Computed values

## Ho2O2Se (P-3m1, no. 164)
r²SCAN results
bulk modulus: 125 GPa

## C18H28N2O2 (P-1, no. 2)
r2SCAN+rVV10 results
minimum H–O interatomic distance: 1.00 angstrom
minimum C–H interatomic distance: 1.09 angstrom
minimum C–O interatomic distance: 1.36 angstrom
minimum C–C interatomic distance: 1.39 angstrom
minimum C–N interatomic distance: 1.47 angstrom

## La4As3O4 (Amm2, no. 38)
r²SCAN results
G-modulus: 38.1 GPa
Young's modulus of elasticity: 97.4 GPa
Poisson ratio: 0.28
D_calc: 5.95 g cm⁻³
inverse volume compressibility: 72.2 GPa
A^U: 0.44

## InCuRuSc (Pmmm, no. 47)
r²SCAN results
absolute value of the nuclear quadrupole coupling constant of ruthenium: 116 MHz
maximum ruthenium nuclear quadrupole resonance (NQR) frequency: 33.4 MHz
zz component of the Cu electric-field-gradient tensor in its principal axis system: 2.76 ×10²¹ V/m²
ηQ(Cu): 0.48
absolute value of the nuclear quadrupole coupling constant of copper: 14.7 MHz
maximum copper nuclear quadrupole resonance (NQR) frequency: 7.62 MHz

## GaCu5BaP2 (P4/mmm, no. 123)
r²SCAN results
bulk modulus: 85 GPa

## PaCuNaSe3 (Cmcm, no. 63)
r²SCAN results
cell volume per atom: 24.8 Å³/atom

## Cs2WI2Cl4 (I4/mmm)
r2SCAN+U+rVV10 results
basal-plane hole effective mass: 2.4 m0
mh* along c: 4.3 m0

## alpha-Tb2S3
r²SCAN results
elastic stiffness constant C11: 160 GPa
elastic stiffness constant C12: 51.0 GPa
elastic stiffness constant C13: 66.6 GPa
elastic stiffness constant C22: 166 GPa
elastic stiffness constant C23: 52.9 GPa
elastic stiffness constant C33: 112 GPa